{"formula": "GaAlP2", "sg": "R3m, rhombohedral", "case": "neutral point defect Ga_Al, vs. pure elements, 28 atoms/cell", "xc": "DFT (PBEsol)", "defect formation enthalpy ΔHf [eV]": 0.3}
{"formula": "tungsten disulfide", "case": "neutral point defect Va_W in a sheet, supercell of 36 atoms, under sulfur-rich conditions", "xc": "DFT-LDA", "remark": "doubtful: it includes the strain energy of another functional's geometry", "defect formation enthalpy ΔHf [eV]": 4.1}
{"formula": "K2CaC2O6", "sg": "R-3m, rhombohedral", "case": "neutral point defect Va_K, vs. pure elements, 33 atoms/cell", "xc": "SevenNet-0 (machine-learned potential)", "defect formation enthalpy ΔHf [eV]": 3.3}
{"formula": "MgSe2O5", "sg": "Pbcn", "case": "neutral Mg interstitial, 32-atom cell, from the pure elements", "xc": "r2SCAN meta-GGA", "defect formation enthalpy ΔHf [eV]": -1.8}
{"formula": "rocksalt yttrium nitride", "case": "neutral point defect H_i, supercell of 32 atoms, under nitrogen-rich conditions", "xc": "DFT (PBE)", "defect formation enthalpy ΔHf [eV]": 0.6}
{"formula": "selenium", "sg": "P3_121, trigonal", "case": "neutral point defect Va_Se, vs. pure elements, 27 atoms/cell", "xc": "SevenNet-l3i5 (machine-learned potential)", "remark": "doubtful: it includes the strain energy of another functional's geometry", "defect formation enthalpy ΔHf [eV]": 0.6}
{"formula": "CaBe2Ge2", "sg": "P4/nmm, tetragonal", "case": "neutral point defect Be_Ge (4-fold site), vs. pure elements, 30 atoms/cell", "xc": "revTPSS", "remark": "doubtful: it includes the strain energy of another functional's geometry", "defect formation enthalpy ΔHf [eV]": 0.9}
{"formula": "HfSSe", "sg": "P-3m1", "case": "neutral Se vacancy, 24-atom cell, from the pure elements", "xc": "r²SCAN+D3(BJ)", "remark": "doubtful", "defect formation enthalpy ΔHf [eV]": 4.1}